| Compound | Case | Method | Remark | Stable charge across the gap of 4H-SiC [e] |
|---|---|---|---|---|
| an O vacancy with added 2 F near the interface of SiO2 on the polar faces of 4H-SiC | 2.6 Å into the amorphous SiO2 from interface 1, the Si face, (0001), of 4H-SiC against SiO2 | HSE06 hybrid DFT | one site in one model; shallow levels aren't counted | 0.00 |